Relaxed structures from a DFT study of Cl on C's site at the Si core of the basal 30° Shockley partial in SiC (P63mc)

They can include metastable forms and reference structures, such as a clean host or a free molecule. Learned potentials proposed many of the starting structures, and made any amorphous part.

The defect in the perfect supercell (C447ClSi448, charge +1), relaxed in r2SCAN:
896
Lattice="18.6574 -20.1532 -1.5388 18.6574 20.1532 1.5388 0 0 12.3107" pbc="T T T"
C 17.757 -15.722 0.017
Si 15.959 -15.09 -0.002
Si 21.342 -15.088 0.022
C 15.988 -13.216 0
C 21.327 -13.216 0.002
Si 14.205 -12.587 -0.001
Si 19.547 -12.587 0
Si 24.883 -12.592 0.002
C 14.214 -10.696 -0.001
C 19.547 -10.698 -0.001
C 24.878 -10.7 0
Si 10.659 -10.076 0
Si 15.99 -10.072 0
Si 21.325 -10.072 0
Si 26.656 -10.076 0.001
C 10.661 -8.188 0.001
C 15.992 -8.186 0
C 21.323 -8.186 0
C 26.654 -8.189 0
Si 7.109 -7.561 0.001
Si 12.438 -7.555 0.001
Si 17.768 -7.553 0
Si 23.101 -7.555 0
Si 28.43 -7.559 0.001
C 7.11 -5.665 0.001
C 12.439 -5.662 0.001
C 17.769 -5.661 0
C 23.1 -5.662 0
C 28.43 -5.664 0.001
Si 5.336 -5.047 0.002
Si 10.663 -5.039 0.001
Si 15.992 -5.037 0
Si 21.323 -5.037 0
Si 26.652 -5.039 0
Si 31.98 -5.046 0.001
C 5.336 -3.155 0.002
C 10.663 -3.151 0.001
C 26.652 -3.151 0
C 31.981 -3.155 0.001
C 15.993 -3.15 0.001
C 21.323 -3.15 0
Si 3.564 -2.535 0.003
Si 8.889 -2.521 0.002
Si 14.217 -2.519 0.001
Si 19.546 -2.518 0
Si 24.875 -2.519 0
Si 30.202 -2.52 0
C 35.519 -0.664 0.005
C 3.562 -0.632 0.004
C 8.888 -0.626 0.002
C 14.216 -0.625 0.001
C 19.546 -0.625 0
C 24.875 -0.625 0
C 30.206 -0.625 0
Si 5.347 -0.006 0.003
Si 10.667 -0.002 0.002
Si 15.994 -0.001 0.001
Si 21.322 -0.001 0
Si 26.65 -0.001 -0.001
Si 17.592 -17.52 0.309
C 15.093 -15.736 1.539
C 20.436 -15.733 1.54
C 13.323 -13.223 1.538
C 18.659 -13.214 1.54
C 23.992 -13.224 1.541
Si 16.876 -12.586 1.542
Si 22.219 -12.585 1.544
C 11.548 -10.699 1.539
C 16.881 -10.696 1.539
C 22.214 -10.696 1.539
Si 13.324 -10.074 1.539
Si 18.658 -10.07 1.538
Si 23.992 -10.073 1.54
C 7.997 -8.19 1.54
C 13.326 -8.186 1.539
C 18.657 -8.185 1.538
C 23.989 -8.187 1.539
C 29.318 -8.19 1.54
Si 9.773 -7.558 1.54
Si 15.103 -7.554 1.539
Si 20.435 -7.553 1.539
Si 25.766 -7.556 1.539
C 9.774 -5.663 1.54
C 15.104 -5.661 1.539
C 20.434 -5.661 1.539
C 25.765 -5.663 1.539
C 31.094 -5.666 1.54
Si 7.999 -5.042 1.54
Si 13.328 -5.038 1.54
Si 18.658 -5.036 1.539
Si 23.988 -5.038 1.539
Si 29.316 -5.041 1.539
C 7.999 -3.152 1.541
C 23.987 -3.15 1.539
C 29.317 -3.152 1.539
C 13.328 -3.15 1.54
C 18.658 -3.149 1.539
Si 6.226 -2.524 1.542
Si 11.553 -2.52 1.54
Si 16.881 -2.518 1.539
Si 22.21 -2.519 1.539
Si 27.539 -2.52 1.539
Si 32.862 -2.527 1.541
C 6.225 -0.627 1.543
C 11.552 -0.625 1.54
C 16.881 -0.625 1.54
C 22.21 -0.625 1.539
C 27.539 -0.626 1.538
C 32.87 -0.627 1.539
Si 2.689 -0.02 1.545
Si 8.005 -0.002 1.542
Si 13.33 -0.001 1.54
Si 18.658 -0.001 1.539
Si 23.986 -0.001 1.538
Si 29.313 -0.001 1.538
C 8.006 1.887 1.544
C 13.33 1.887 1.54
C 18.657 1.887 1.539
C 23.985 1.887 1.538
C 29.31 1.887 1.538
Si 9.784 2.519 1.542
Si 15.107 2.518 1.54
Si 20.433 2.518 1.539
Si 25.76 2.518 1.538
Si 31.08 2.521 1.535
C 4.452 4.415 1.545
C 9.778 4.413 1.54
C 15.105 4.412 1.54
C 20.434 4.412 1.539
C 25.762 4.413 1.538
C 31.09 4.416 1.537
Si 8.005 5.039 1.541
Si 13.33 5.036 1.54
Si 18.657 5.035 1.539
Si 23.985 5.036 1.538
Si 29.31 5.039 1.537
C 7.999 6.926 1.54
C 13.328 6.924 1.54
C 18.657 6.924 1.54
C 23.987 6.925 1.539
C 29.315 6.927 1.538
Si 11.552 7.556 1.54
Si 16.881 7.553 1.54
Si 22.21 7.553 1.539
Si 27.538 7.557 1.539
C 16.881 9.448 1.54
C 22.211 9.449 1.54
C 11.55 9.45 1.54
C 27.541 9.452 1.539
Si 13.327 10.072 1.54
Si 18.658 10.068 1.54
Si 23.988 10.071 1.54
C 13.326 11.961 1.54
C 18.658 11.959 1.54
C 23.99 11.96 1.54
Si 15.102 12.587 1.54
Si 20.436 12.584 1.54
C 15.102 14.483 1.54
C 20.437 14.483 1.541
Si 18.658 15.089 1.542
C 18.659 16.998 1.543
Si 16.849 17.578 1.541
Si 18.661 19.733 1.545
C 18.667 -18.275 1.571
Si 20.446 -17.623 1.558
Si 18.665 -15.087 1.561
C 0.907 -0.662 1.568
Si 34.639 -0.017 1.552
C 2.699 1.879 1.566
C 34.62 1.881 1.552
Si 4.495 2.522 1.56
Si 17.759 -17.63 3.124
C 17.767 -15.735 3.078
Si 15.983 -15.11 3.083
Si 21.331 -15.108 3.087
C 15.99 -13.224 3.077
C 21.326 -13.222 3.078
Si 14.21 -12.591 3.078
Si 19.551 -12.58 3.08
Si 24.883 -12.592 3.08
C 14.214 -10.698 3.077
C 19.549 -10.692 3.076
C 24.878 -10.699 3.078
Si 10.659 -10.076 3.078
Si 15.99 -10.071 3.078
Si 21.325 -10.069 3.078
Si 26.656 -10.076 3.079
C 10.661 -8.188 3.078
C 15.992 -8.185 3.077
C 21.324 -8.184 3.078
C 26.654 -8.188 3.078
Si 7.109 -7.561 3.079
Si 12.438 -7.556 3.078
Si 17.768 -7.553 3.077
Si 23.101 -7.554 3.078
Si 28.43 -7.558 3.078
C 7.11 -5.665 3.079
C 12.439 -5.662 3.078
C 17.769 -5.66 3.078
C 23.1 -5.661 3.078
C 28.43 -5.664 3.078
Si 5.335 -5.046 3.08
Si 10.663 -5.04 3.079
Si 15.992 -5.037 3.078
Si 21.323 -5.037 3.078
Si 26.652 -5.039 3.078
Si 31.98 -5.045 3.079
C 5.336 -3.155 3.081
C 10.664 -3.151 3.079
C 26.652 -3.151 3.078
C 31.981 -3.154 3.08
C 15.993 -3.149 3.078
C 21.323 -3.15 3.078
Si 3.564 -2.529 3.087
Si 8.889 -2.521 3.08
Si 14.217 -2.519 3.079
Si 19.546 -2.518 3.078
Si 24.875 -2.519 3.078
Si 30.201 -2.522 3.079
C 3.561 -0.629 3.084
C 8.889 -0.626 3.08
C 14.217 -0.625 3.079
C 19.545 -0.625 3.078
C 24.874 -0.625 3.077
C 30.203 -0.627 3.077
C 35.537 -0.632 3.081
Si 5.344 -0.006 3.085
Si 10.667 -0.002 3.08
Si 15.994 -0.001 3.079
Si 21.322 -0.001 3.078
Si 26.649 -0.001 3.077
Si 31.975 -0.004 3.081
C 5.35 1.884 3.093
C 10.667 1.887 3.08
C 15.993 1.887 3.079
C 21.321 1.887 3.078
C 26.646 1.887 3.076
C 31.964 1.886 3.079
Si 7.127 2.52 3.086
Si 12.444 2.518 3.079
Si 17.77 2.518 3.078
Si 23.097 2.518 3.077
Si 28.42 2.519 3.076
Si 33.722 2.525 3.102
C 7.115 4.414 3.081
C 12.441 4.413 3.079
C 17.769 4.412 3.078
C 23.098 4.412 3.077
C 28.425 4.414 3.076
Si 5.344 5.044 3.086
Si 10.667 5.037 3.079
Si 15.994 5.035 3.079
Si 21.322 5.035 3.078
Si 26.648 5.037 3.077
Si 31.968 5.043 3.078
C 10.663 6.925 3.079
C 15.993 6.924 3.079
C 21.322 6.924 3.078
C 26.651 6.926 3.077
Si 8.889 7.558 3.079
Si 14.216 7.554 3.079
Si 19.546 7.553 3.078
Si 24.874 7.555 3.078
Si 30.201 7.56 3.078
C 14.215 9.449 3.079
C 19.546 9.448 3.079
C 24.876 9.45 3.078
C 8.886 9.452 3.078
Si 10.663 10.075 3.079
Si 15.992 10.069 3.079
Si 21.323 10.069 3.079
Si 26.653 10.074 3.078
C 15.991 11.959 3.079
C 21.324 11.96 3.079
Si 12.437 12.591 3.079
Si 17.768 12.584 3.08
Si 23.103 12.587 3.079
C 17.768 14.482 3.081
C 23.105 14.483 3.079
Si 15.986 15.095 3.083
Si 21.331 15.094 3.082
C 15.985 16.987 3.087
C 21.336 16.986 3.083
Si 19.565 17.576 3.11
Si 18.653 -20.151 4.625
C 18.652 -18.262 4.63
Si 20.428 -17.63 4.625
C 15.096 -15.745 4.613
C 20.435 -15.735 4.617
Si 18.661 -15.098 4.613
C 13.324 -13.225 4.615
C 18.661 -13.212 4.611
C 23.992 -13.225 4.617
Si 16.879 -12.587 4.616
Si 22.217 -12.589 4.617
C 11.548 -10.7 4.616
C 16.881 -10.695 4.615
C 22.213 -10.697 4.616
Si 13.324 -10.074 4.616
Si 18.657 -10.068 4.615
Si 23.991 -10.073 4.617
C 7.996 -8.19 4.617
C 13.326 -8.186 4.616
C 18.657 -8.183 4.616
C 23.989 -8.187 4.617
C 29.318 -8.19 4.617
Si 9.773 -7.558 4.617
Si 15.103 -7.554 4.616
Si 20.435 -7.552 4.617
Si 25.766 -7.556 4.617
C 9.774 -5.663 4.617
C 15.104 -5.661 4.617
C 20.435 -5.66 4.617
C 25.765 -5.663 4.617
C 31.094 -5.666 4.617
Si 7.999 -5.042 4.618
Si 13.328 -5.038 4.617
Si 18.658 -5.036 4.617
Si 23.988 -5.037 4.617
Si 29.316 -5.041 4.617
C 8 -3.152 4.619
C 23.987 -3.15 4.617
C 29.316 -3.152 4.617
C 13.328 -3.15 4.617
C 18.658 -3.149 4.617
Si 6.226 -2.524 4.621
Si 11.553 -2.52 4.618
Si 16.881 -2.518 4.617
Si 22.21 -2.519 4.617
Si 27.538 -2.52 4.617
Si 32.868 -2.524 4.619
C 0.89 -0.63 4.623
C 6.225 -0.628 4.621
C 11.553 -0.625 4.618
C 16.881 -0.625 4.617
C 22.21 -0.625 4.617
C 27.538 -0.626 4.616
C 32.869 -0.627 4.617
Si 2.668 -0.002 4.622
Si 8.004 -0.003 4.62
Si 13.33 -0.001 4.618
Si 18.658 -0.001 4.617
Si 23.985 -0.001 4.616
Si 29.311 -0.002 4.617
Si 34.642 -0.004 4.627
C 2.669 1.889 4.622
C 8.007 1.886 4.621
C 13.33 1.887 4.618
C 18.657 1.887 4.617
C 23.984 1.887 4.616
C 29.305 1.887 4.614
C 34.642 1.888 4.612
Si 4.451 2.521 4.626
Si 9.783 2.519 4.62
Si 15.107 2.518 4.617
Si 20.434 2.518 4.617
Si 25.759 2.518 4.615
Si 31.073 2.52 4.619
C 4.447 4.415 4.618
C 9.778 4.413 4.618
C 15.105 4.412 4.617
C 20.434 4.412 4.617
C 25.761 4.413 4.615
C 31.087 4.415 4.615
Si 8.005 5.039 4.62
Si 13.33 5.036 4.618
Si 18.658 5.035 4.617
Si 23.985 5.036 4.616
Si 29.309 5.039 4.616
C 7.999 6.927 4.618
C 13.328 6.924 4.618
C 18.657 6.923 4.617
C 23.986 6.924 4.617
C 29.315 6.927 4.616
Si 11.552 7.556 4.618
Si 16.881 7.553 4.617
Si 22.21 7.553 4.617
Si 27.538 7.557 4.617
C 16.881 9.448 4.618
C 22.211 9.449 4.617
C 11.55 9.45 4.617
C 27.541 9.452 4.617
Si 13.327 10.072 4.618
Si 18.658 10.068 4.618
Si 23.988 10.071 4.617
C 13.326 11.961 4.618
C 18.658 11.959 4.618
C 23.989 11.961 4.618
Si 15.102 12.587 4.619
Si 20.436 12.585 4.619
C 15.101 14.482 4.62
C 20.436 14.483 4.619
Si 18.656 15.093 4.624
C 18.655 16.985 4.629
Si 16.876 17.619 4.623
Si 18.651 20.134 4.638
C 17.771 -15.718 6.139
Si 19.551 -12.578 6.149
C 31.963 1.889 6.148
Si 33.737 2.507 6.147
Si 17.721 -17.615 6.187
Si 15.985 -15.109 6.152
Si 21.328 -15.11 6.152
C 15.989 -13.219 6.152
C 21.325 -13.222 6.155
Si 14.209 -12.589 6.154
Si 24.882 -12.592 6.155
C 14.213 -10.696 6.155
C 19.549 -10.69 6.153
C 24.878 -10.699 6.156
Si 10.659 -10.075 6.155
Si 15.989 -10.07 6.154
Si 21.325 -10.069 6.154
Si 26.656 -10.076 6.156
C 10.661 -8.187 6.155
C 15.992 -8.184 6.155
C 21.324 -8.184 6.155
C 26.654 -8.189 6.156
Si 7.109 -7.56 6.156
Si 12.438 -7.555 6.155
Si 17.769 -7.553 6.155
Si 23.101 -7.554 6.155
Si 28.43 -7.559 6.156
C 7.109 -5.665 6.156
C 12.439 -5.662 6.156
C 17.769 -5.66 6.156
C 23.1 -5.661 6.155
C 28.429 -5.664 6.156
Si 5.334 -5.044 6.157
Si 10.663 -5.04 6.156
Si 15.992 -5.037 6.156
Si 21.323 -5.037 6.155
Si 26.652 -5.039 6.156
Si 31.981 -5.044 6.156
C 5.333 -3.153 6.157
C 10.664 -3.151 6.157
C 26.652 -3.151 6.155
C 31.981 -3.155 6.155
C 15.993 -3.15 6.156
C 21.323 -3.15 6.156
Si 3.559 -2.523 6.158
Si 8.889 -2.521 6.157
Si 14.217 -2.519 6.156
Si 19.546 -2.518 6.156
Si 24.875 -2.519 6.155
Si 30.203 -2.521 6.156
C 3.557 -0.625 6.159
C 8.889 -0.626 6.158
C 14.217 -0.625 6.157
C 19.545 -0.625 6.156
C 24.874 -0.625 6.155
C 30.202 -0.626 6.154
C 35.541 -0.636 6.154
Si 5.336 -0.003 6.158
Si 10.667 -0.002 6.157
Si 15.994 -0.001 6.156
Si 21.322 -0.001 6.156
Si 26.649 -0.001 6.155
Si 31.976 0 6.157
C 5.34 1.886 6.157
C 10.668 1.887 6.157
C 15.993 1.887 6.156
C 21.321 1.887 6.156
C 26.646 1.887 6.154
Si 7.118 2.519 6.157
Si 12.444 2.518 6.157
Si 17.77 2.518 6.156
Si 23.097 2.518 6.155
Si 28.419 2.518 6.154
C 7.112 4.413 6.157
C 12.441 4.412 6.157
C 17.77 4.412 6.156
C 23.098 4.412 6.155
C 28.423 4.414 6.153
Si 5.339 5.041 6.157
Si 10.667 5.037 6.157
Si 15.994 5.035 6.156
Si 21.322 5.035 6.156
Si 26.648 5.037 6.154
Si 31.976 5.039 6.154
C 10.664 6.925 6.157
C 15.992 6.924 6.156
C 21.322 6.924 6.156
C 26.65 6.926 6.155
Si 8.889 7.558 6.157
Si 14.216 7.554 6.157
Si 19.546 7.553 6.156
Si 24.874 7.555 6.155
Si 30.203 7.559 6.155
C 14.215 9.449 6.156
C 19.546 9.448 6.156
C 8.886 9.452 6.156
C 24.876 9.45 6.156
Si 10.663 10.075 6.156
Si 15.992 10.069 6.157
Si 21.323 10.07 6.156
Si 26.652 10.074 6.156
C 15.991 11.958 6.157
C 21.324 11.96 6.157
Si 12.437 12.592 6.156
Si 17.767 12.584 6.158
Si 23.101 12.59 6.157
C 17.766 14.48 6.159
C 23.101 14.486 6.157
Si 15.989 15.104 6.158
Si 21.326 15.105 6.159
C 15.99 16.995 6.157
C 21.325 16.998 6.159
Si 19.549 17.624 6.166
C 18.714 -18.309 7.662
Si 20.442 -17.634 7.684
C 15.082 -15.722 7.688
C 20.434 -15.736 7.695
Si 18.66 -15.075 7.669
C 13.318 -13.216 7.692
C 18.662 -13.202 7.687
C 23.991 -13.224 7.694
Si 16.876 -12.582 7.688
Si 22.217 -12.586 7.689
C 11.546 -10.697 7.694
C 16.88 -10.693 7.692
C 22.213 -10.696 7.693
Si 13.322 -10.072 7.693
Si 18.657 -10.07 7.693
Si 23.991 -10.073 7.694
C 7.996 -8.19 7.695
C 13.326 -8.185 7.694
C 18.658 -8.185 7.694
C 23.989 -8.187 7.694
C 29.318 -8.191 7.695
Si 9.773 -7.558 7.694
Si 15.103 -7.554 7.694
Si 20.435 -7.553 7.694
Si 25.766 -7.556 7.695
C 9.774 -5.663 7.695
C 15.104 -5.661 7.695
C 20.435 -5.661 7.694
C 25.765 -5.663 7.695
C 31.094 -5.667 7.694
Si 7.999 -5.042 7.695
Si 13.328 -5.038 7.695
Si 18.658 -5.036 7.694
Si 23.988 -5.038 7.694
Si 29.316 -5.041 7.695
C 7.999 -3.152 7.696
C 13.328 -3.15 7.695
C 23.987 -3.15 7.694
C 29.316 -3.152 7.694
C 18.658 -3.149 7.695
Si 6.225 -2.523 7.695
Si 11.553 -2.52 7.696
Si 16.881 -2.519 7.695
Si 22.21 -2.519 7.694
Si 27.539 -2.52 7.694
Si 32.866 -2.525 7.695
C 0.893 -0.638 7.692
C 6.223 -0.627 7.696
C 11.553 -0.625 7.696
C 16.881 -0.625 7.695
C 22.21 -0.625 7.694
C 27.538 -0.626 7.694
C 32.864 -0.634 7.694
Si 2.665 0 7.697
Si 8.003 -0.003 7.695
Si 13.33 -0.001 7.695
Si 18.658 -0.001 7.695
Si 23.986 -0.001 7.694
Si 29.313 0 7.694
Si 34.635 -0.008 7.68
C 2.678 1.891 7.693
C 8.005 1.886 7.694
C 13.33 1.887 7.695
C 18.657 1.887 7.695
C 23.985 1.887 7.694
C 29.307 1.888 7.69
C 34.618 1.857 7.651
Si 4.451 2.522 7.69
Si 9.782 2.519 7.695
Si 15.107 2.518 7.695
Si 20.434 2.517 7.694
Si 25.76 2.518 7.694
Si 31.081 2.519 7.692
C 4.447 4.416 7.695
C 9.777 4.413 7.695
C 15.105 4.412 7.695
C 20.434 4.412 7.694
C 25.762 4.413 7.694
C 31.085 4.416 7.689
Si 8.004 5.039 7.694
Si 13.33 5.036 7.695
Si 18.658 5.035 7.695
Si 23.985 5.035 7.694
Si 29.31 5.039 7.691
C 7.999 6.927 7.695
C 13.328 6.924 7.695
C 18.657 6.923 7.695
C 23.986 6.925 7.694
C 29.314 6.928 7.693
Si 11.552 7.556 7.695
Si 16.881 7.553 7.695
Si 22.21 7.553 7.695
Si 27.538 7.557 7.693
C 16.881 9.448 7.695
C 22.211 9.449 7.695
C 11.55 9.45 7.695
C 27.54 9.452 7.694
Si 13.327 10.072 7.695
Si 18.658 10.069 7.695
Si 23.988 10.072 7.695
C 13.326 11.961 7.695
C 18.658 11.958 7.696
C 23.989 11.962 7.695
Si 15.102 12.589 7.695
Si 20.435 12.587 7.696
C 15.101 14.485 7.696
C 20.435 14.484 7.696
Si 18.658 15.101 7.696
C 18.657 16.991 7.696
Si 16.881 17.625 7.695
Si 17.426 -17.42 8.641
C 17.755 -15.697 9.211
Si 15.963 -15.076 9.221
Si 21.34 -15.091 9.209
C 15.983 -13.203 9.232
C 21.326 -13.217 9.231
Si 14.202 -12.581 9.231
Si 19.547 -12.586 9.231
Si 24.882 -12.592 9.233
C 14.211 -10.692 9.233
C 19.546 -10.697 9.235
C 24.878 -10.7 9.233
Si 10.659 -10.075 9.233
Si 15.99 -10.071 9.232
Si 21.324 -10.071 9.233
Si 26.656 -10.076 9.234
C 10.661 -8.187 9.234
C 15.992 -8.185 9.233
C 21.323 -8.186 9.233
C 26.654 -8.189 9.234
Si 7.109 -7.561 9.234
Si 12.438 -7.555 9.233
Si 17.769 -7.553 9.233
Si 23.101 -7.555 9.233
Si 28.43 -7.559 9.234
C 7.11 -5.665 9.234
C 12.439 -5.661 9.234
C 17.769 -5.661 9.233
C 23.1 -5.662 9.233
C 28.43 -5.664 9.234
Si 5.335 -5.046 9.233
Si 10.663 -5.039 9.234
Si 15.992 -5.037 9.233
Si 21.323 -5.037 9.233
Si 26.653 -5.039 9.233
Si 31.98 -5.047 9.233
C 5.335 -3.154 9.234
C 10.663 -3.151 9.234
C 26.652 -3.151 9.233
C 31.98 -3.159 9.232
C 15.993 -3.15 9.234
C 21.323 -3.15 9.233
Si 3.562 -2.528 9.229
Si 8.889 -2.521 9.234
Si 14.217 -2.519 9.234
Si 19.546 -2.518 9.233
Si 24.875 -2.519 9.233
Si 30.203 -2.52 9.232
C 3.558 -0.628 9.235
C 8.888 -0.626 9.235
C 14.217 -0.625 9.234
C 19.546 -0.625 9.233
C 24.875 -0.625 9.233
C 30.204 -0.626 9.232
C 35.538 -0.629 9.233
Si 5.341 -0.005 9.233
Si 10.667 -0.002 9.234
Si 15.994 -0.001 9.234
Si 21.322 -0.001 9.233
Si 26.65 -0.001 9.233
Si 31.978 0.006 9.228
C 5.348 1.885 9.226
C 10.666 1.887 9.234
C 15.993 1.887 9.234
C 21.321 1.887 9.233
C 26.649 1.887 9.232
C 31.974 1.893 9.22
Si 7.125 2.52 9.23
Si 12.444 2.518 9.234
Si 17.77 2.518 9.234
Si 23.097 2.518 9.233
Si 28.424 2.517 9.231
Si 33.779 2.532 9.204
C 7.114 4.414 9.233
C 12.441 4.412 9.234
C 17.769 4.412 9.234
C 23.098 4.412 9.233
C 28.426 4.413 9.232
Si 5.343 5.044 9.228
Si 10.666 5.037 9.234
Si 15.993 5.035 9.234
Si 21.322 5.035 9.233
Si 26.649 5.037 9.232
Si 31.966 5.048 9.227
C 10.663 6.925 9.234
C 15.992 6.924 9.234
C 21.322 6.924 9.233
C 26.651 6.926 9.233
Si 8.888 7.558 9.234
Si 14.216 7.554 9.234
Si 19.546 7.553 9.234
Si 24.875 7.555 9.233
Si 30.199 7.563 9.232
C 14.215 9.449 9.234
C 19.546 9.448 9.234
C 8.885 9.452 9.234
C 24.876 9.45 9.233
Si 10.662 10.075 9.234
Si 15.992 10.069 9.234
Si 21.323 10.07 9.234
Si 26.652 10.074 9.233
C 15.991 11.959 9.234
C 21.324 11.96 9.234
Si 12.437 12.591 9.233
Si 17.768 12.585 9.233
Si 23.101 12.59 9.234
C 17.767 14.481 9.233
C 23.102 14.486 9.235
Si 15.989 15.106 9.233
Si 21.326 15.105 9.234
C 15.99 16.996 9.233
C 21.326 16.997 9.234
Si 19.549 17.623 9.227
Cl 18.655 -18.293 10.759
Si 20.784 -17.523 10.777
C 15.101 -15.735 10.768
C 20.458 -15.723 10.774
Si 18.651 -15.123 10.761
C 13.323 -13.223 10.771
C 18.659 -13.236 10.773
C 23.992 -13.225 10.773
Si 16.877 -12.587 10.77
Si 22.219 -12.587 10.771
C 11.548 -10.699 10.772
C 16.882 -10.697 10.772
C 22.213 -10.698 10.772
Si 13.323 -10.071 10.771
Si 18.658 -10.069 10.772
Si 23.991 -10.073 10.772
C 7.997 -8.19 10.772
C 13.326 -8.185 10.772
C 18.658 -8.185 10.772
C 23.989 -8.187 10.772
C 29.318 -8.191 10.773
Si 9.773 -7.558 10.772
Si 15.103 -7.554 10.772
Si 20.435 -7.553 10.772
Si 25.766 -7.556 10.772
C 9.774 -5.663 10.773
C 15.104 -5.661 10.772
C 20.434 -5.661 10.772
C 25.765 -5.663 10.772
C 31.094 -5.667 10.773
Si 7.999 -5.042 10.773
Si 13.327 -5.038 10.773
Si 18.658 -5.037 10.772
Si 23.988 -5.038 10.772
Si 29.317 -5.041 10.772
C 7.999 -3.152 10.773
C 23.987 -3.15 10.772
C 29.317 -3.152 10.772
C 13.328 -3.15 10.773
C 18.658 -3.15 10.772
Si 6.226 -2.524 10.773
Si 11.552 -2.52 10.773
Si 16.881 -2.518 10.773
Si 22.211 -2.519 10.772
Si 27.539 -2.52 10.772
Si 32.86 -2.527 10.769
C 0.906 -0.667 10.76
C 6.224 -0.627 10.773
C 11.552 -0.625 10.773
C 16.881 -0.625 10.773
C 22.21 -0.625 10.772
C 27.54 -0.625 10.772
C 32.865 -0.636 10.77
Si 2.684 -0.017 10.774
Si 8.005 -0.002 10.773
Si 13.33 -0.001 10.773
Si 18.658 -0.001 10.772
Si 23.986 -0.001 10.772
Si 29.315 0 10.77
Si 34.632 -0.013 10.764
C 34.586 1.847 10.792
C 2.702 1.882 10.762
C 8.005 1.887 10.772
C 13.329 1.887 10.773
C 18.657 1.887 10.772
C 23.985 1.887 10.772
C 29.315 1.888 10.771
Si 4.493 2.524 10.761
Si 9.783 2.519 10.773
Si 15.106 2.518 10.773
Si 20.434 2.518 10.772
Si 25.761 2.518 10.771
Si 31.091 2.52 10.761
C 4.452 4.417 10.77
C 9.777 4.413 10.773
C 15.105 4.412 10.773
C 20.434 4.412 10.772
C 25.762 4.413 10.771
C 31.089 4.417 10.769
Si 8.004 5.039 10.772
Si 13.33 5.036 10.773
Si 18.658 5.035 10.772
Si 23.986 5.036 10.771
Si 29.312 5.038 10.77
C 7.999 6.926 10.773
C 13.328 6.924 10.773
C 18.657 6.923 10.773
C 23.987 6.925 10.772
C 29.315 6.928 10.771
Si 11.552 7.556 10.773
Si 16.881 7.553 10.773
Si 22.21 7.553 10.772
Si 27.538 7.557 10.771
C 11.55 9.45 10.773
C 16.881 9.448 10.773
C 22.211 9.449 10.773
C 27.54 9.452 10.772
Si 13.327 10.072 10.773
Si 18.658 10.069 10.773
Si 23.988 10.071 10.772
C 13.326 11.96 10.773
C 18.658 11.959 10.773
C 23.989 11.961 10.772
Si 15.102 12.587 10.771
Si 20.436 12.586 10.772
C 15.101 14.482 10.771
C 20.436 14.482 10.773
Si 18.656 15.095 10.768
C 18.655 16.986 10.765
Si 16.877 17.625 10.769
Si 18.661 20.139 10.76
Si 31.98 0.001 12.307
C 5.349 1.886 12.315
C 10.666 1.887 12.312
C 15.993 1.887 12.311
C 21.321 1.887 12.311
C 26.649 1.887 12.31
C 31.972 1.891 12.313
Si 7.129 2.519 12.314
Si 12.444 2.518 12.312
Si 17.77 2.518 12.311
Si 23.097 2.518 12.31
Si 28.425 2.519 12.308
Si 33.741 2.521 12.304
C 7.114 4.413 12.313
C 12.441 4.412 12.312
C 17.769 4.412 12.311
C 23.098 4.412 12.31
C 28.426 4.414 12.309
Si 5.344 5.044 12.312
Si 10.667 5.037 12.312
Si 15.993 5.035 12.311
Si 21.322 5.035 12.311
Si 26.649 5.037 12.31
Si 31.972 5.041 12.306
C 10.663 6.925 12.312
C 15.992 6.924 12.312
C 21.322 6.924 12.311
C 26.651 6.926 12.31
Si 8.888 7.558 12.312
Si 14.216 7.554 12.312
Si 19.546 7.553 12.311
Si 24.874 7.555 12.311
Si 30.201 7.56 12.31
C 14.215 9.449 12.312
C 19.546 9.448 12.312
C 24.876 9.45 12.311
C 8.885 9.451 12.311
Si 10.662 10.074 12.312
Si 15.992 10.07 12.312
Si 21.323 10.069 12.311
Si 26.652 10.074 12.311
C 15.992 11.959 12.312
C 21.324 11.96 12.312
Si 12.437 12.591 12.312
Si 17.768 12.584 12.312
Si 23.103 12.587 12.312
C 17.768 14.483 12.312
C 23.105 14.483 12.312
Si 15.986 15.096 12.308
Si 21.33 15.094 12.31
C 15.984 16.987 12.305
C 21.335 16.986 12.311
Si 19.563 17.576 12.287
